Calculated properties

r2SCAN run on MoFe2 Laves phase [P63/mmc] finished: shear modulus = 107 GPa, Young's modulus of elasticity = 273 GPa
PBEsol+DMFT at 600 K with a fixed double counting run on NiAs-type NiBi [P63/mmc] finished: magnetic-ion character at the poorer band edge in DMFT, set to 0 if gapless or if a wide band determines the gap = 0.00 %
r2SCAN+D4 run on C2Te2F6 [P21/c] finished: shear modulus = 4 GPa, Young's modulus of elasticity = 9 GPa
HSE06 run on MgCdGe2As4 [I-4] finished: computed direct gap E_g^dir = 1.11 eV
r2SCAN run on TaTc [Pm-3m] finished: magnetic moment = 0.00 Bohr magnetons per atom
r2SCAN+U run on Cs4V2O7 [C2/m] finished: magnetic moment = 0.00 Bohr magnetons per atom
r2SCAN run on Ti3Te4 [P63/m] (remark: the magnetic order is undecided) finished: magnetic moment = 0.16 Bohr magnetons per atom
r2SCAN+rVV10 run on beta-SnSe, (010) face finished: specific surface energy = 0.26 J/m2
r2SCAN run on Hf5Ge3 [P63/mcm] finished: heat of formation = -0.74 eV atom⁻¹
HSE06 run on Bi2MnScO6 [C2/c] (remark: with spin-orbit coupling) finished: energy above the lowest-energy combination of other phases = 56 meV/atom
r2SCAN run on Zr3Os4Ga8 [Fm-3m] finished: volume = 15.9 Å³/atom
r2SCAN run on Hf2Rh [Fd-3m], (111) face finished: specific surface energy = 1.94 J/m2
r2SCAN run on BaSn2Br6 [P-31m] finished: calculated density = 4.06 g cm⁻³, energy above the lowest-energy combination of other phases = 55 meV/atom, cohesive energy of the solid = 3.19 eV atom⁻¹
r2SCAN run on Co13Cu3 [Amm2] finished: magnetic moment = 1.46 Bohr magnetons per atom
HSE06 run on Ho2O2Te [I4/mmm] (remark: 4f levels left out) finished: computed energy band gap = 1.58 eV
OFR2 run on Fe4AlGe [P3m1] finished: largest site-resolved magnetic moment = 2.52 μB, magnetization = 0.00 T, magnitude of the spin polarization at the Fermi level = 0.00 %, lowest energy among non-FM spin configurations, referenced to FM = -19 meV per magnetic atom
r2SCAN run on Nb2Se2S [P21/m] finished: volume = 20.0 Å³/atom
r2SCAN run on half-Heusler MnNiSb finished: relative total energy ΔE of the ZrBeSi-type polymorph = 270 meV/atom
r2SCAN run on NaSr3RuO6 [R-3c] finished: shear modulus = 60 GPa, Young's modulus of elasticity = 152 GPa
the RPA on the bulk modulus (on r2SCAN's orbitals) run on Sc3ZnC [Imma] finished: B_0 (RPA) = 94.1 GPa
r2SCAN run on Fe4Al3Si [P4/mmm] finished: shear modulus = 108 GPa, Young's modulus of elasticity = 266 GPa
r2SCAN run on delta′-Ti2N finished: shear modulus = 115 GPa, Young's modulus of elasticity = 289 GPa
r2SCAN run on TlUO3 [Pm-3m] finished: calculated density = 10.04 g cm⁻³, energy above the lowest-energy combination of other phases = -59 meV/atom, cohesive energy of the solid = 5.98 eV atom⁻¹
r2SCAN+rVV10 run on SrSi7N10 [Pc] finished: shear modulus = 104 GPa, Young's modulus of elasticity = 258 GPa